Simulation summary

At the PET-OMAD-S+D3(BJ) (machine-learned potential) level, Zr3SeS5 (R3) (-1% biaxial strain in the (0001) plane) shows an energy relative to the unstrained cell of 1.974 meV/atom and a mean in-plane stress, positive in tension of -1.555 GPa.

According to r2SCAN+SOC, Mo2WRh5 (Amm2) has a formation energy of -0.21 eV/atom.

At the DFT-PBEsol level, cubic IrSi2 (Fm-3m, no. 225) shows an electron-phonon coupling constant λ of 0.723 and an electrons' mean free path at 300 K of 6.023 nm.

According to DFT-PBEsol, Li2BeSiTe4 (I-4) (at 2 GPa) (remark: without LO-TO splitting) has a highest zone-center phonon of 484 cm-1.

At the MACE-MPA-0 (machine-learned potential) level, tetragonal Rb2MnBr4 (I4/mmm, no. 139) (remark: not the ground state) shows a volume of 36.3 Å³/atom.

According to DFT (LDA), In3GaSe3S (Cm) (+0.5% uniaxial strain along [001]) has a calculated smallest direct gap of 0.375 eV.

According to DFT-PBEsol, CsHSe (P21/m) has a formation energy of -0.72 eV/atom. As measured, CsHSe (Pm-3m) has a formation enthalpy of -36.7 kcal/mol (298 K).

According to DFT-PBEsol, monoclinic V3Zn6Al2Ga (C2/m, no. 12) (-1.5% biaxial strain in the (001) plane) has a density of states within about 0.4 eV of the Fermi level of 0.389 states/eV per atom, an energy relative to the unstrained cell of 5.847 meV/atom and a mean in-plane stress, positive in tension of -4.826 GPa.

At the DFT-HSE06 level, tetragonal Ti4CN2 (I4/mmm, no. 139) shows a volume of 10.8 Å³/atom.

According to DFT-HSE06, trigonal MoSiN2 (P3m1, no. 156) has a calculated band gap of 0.00 eV.

At the DFT-HSE06 level, trigonal LiRuF6 (P312, no. 149) (+1% biaxial strain in the (11-20) plane) shows a calculated band gap of 3.55 eV.

At the optPBE-vdW level, SnPb5Se6 (P-31m) shows a volume of 30.5 Å³/atom.